[PET-MAD, in a cluster expansion on structures that the potential relaxed and DFT didn't] KBaCu₂Sb₂ (space group No. 164), pair: Ba K: antisite fraction at 1000 K from an MLIP-based cluster expansion = 49.9 %, ordering energy from an MLIP-based cluster expansion = -2 meV/atom